Simulation summary

Calculations on tetragonal MgTiNb in P4/nmm with r2SCAN yield a nearest neighbours (Ti–Nb) of 2.79 Å and a nearest neighbours (Mg–Ti) of 3.06 Å.
With r2SCAN+U, we obtain for orthorhombic Pm3FeO6 in Cmc21 a net moment without 4f moments of 5 μB per formula unit and a magnetisation without 4f moments of 0.40 T.
With r2SCAN+rVV10 shifted to the HSE06 gap, we obtain for orthorhombic FeAlH3 in Cmcm a refractive index at 589 nm (along a) of 3.33, a refractive index at 589 nm (along b) of 2.97 and a refractive index at 589 nm (along c) of 3.01.
With r2SCAN+rVV10 shifted to the HSE06 gap, we obtain for rhombohedral FrPd2S3 in R-3m a refractive index at long wavelengths of 2.87, an electronic permittivity of 8.22, a refractive index at 589 nm of 4.03, a birefringence at long wavelengths of 0.581, a birefringence at 589 nm of 1.651 and an onset of direct absorption at 1 per μm of 1.85 eV.
Calculations on Tl2AgGdI6 in P-3 with r2SCAN+rVV10 yield a site moments (Gd) of 7.01 μB.
Calculations on CeRh2Si in Cmcm with r2SCAN yield a mean Bader charge (Ce) of 1.56 e, a mean Bader charge (Rh) of -1.12 e and a mean Bader charge (Si) of 0.67 e.
Calculations on triclinic C14H28N4O18S2V2 in P-1 with r2SCAN+rVV10 yield a net magnetic moment of 0.00 μB/atom.
With r2SCAN, we obtain for orthorhombic Cu2SiTe2Se in Cmc21 a field gradient Vzz (Te) of 45.1 ×10²¹ V/m², a field gradient's asymmetry (Te) of 0.05, a field gradient Vzz (Se) of -26.0 ×10²¹ V/m² and a field gradient's asymmetry (Se) of 0.75.
Calculations on monoclinic NaMnFe2(PO4)3 in C2/c with r2SCAN+U yield a mean Bader charge (Na) of 0.89 e, a mean Bader charge (Mn) of 1.62 e, a mean Bader charge (Fe) of 2.03 e, a mean Bader charge (P) of 3.88 e and a mean Bader charge (O) of -1.52 e.
Calculations on half-Heusler ZrNiSn with r2SCAN yield a mean Bader basin volume (Zr) of 15.1 Å³, a mean Bader basin volume (Ni) of 17.4 Å³ and a mean Bader basin volume (Sn) of 24.7 Å³.
With r2SCAN, we obtain for Ag5BiSe4 in Immm a hole mass (along a) of 0.14 m_e, a hole mass (along b) of 1.0 m_e and a hole mass (along c) of 20 m_e.
Calculations on Mg3RhAl3Si2 in P-62m with r2SCAN yield a field gradient Vzz (Al) of 1.03 ×10²¹ V/m², a field gradient's asymmetry (Al) of 0.23, a quadrupole coupling size (Al) of 3.66 MHz and a highest NQR line (Al) of 1.09 MHz.